Calculated properties

When c-C(CHCH2)CCHCHCH/Ru(10-15) is calculated with rev-vdW-DF2, the nearest surface Ru distance from adsorbate C is 2.02 angstrom and the longest C–C bond in the adsorbed species is 1.47 angstrom.